DFT results

Compound	Method	Energy from the start [eV]
Si: silicon with 3 O and 1 Si added, structure 52ef87	PBEsol	-0.64